Zr2Ti2Si3Ge (Pm), -1.2% biaxial strain in the (100) plane by PET-OMat-S (machine-learned potential) => E_strain 3.942 meV/atom, mean biaxial stress (tension positive) -3.135 GPa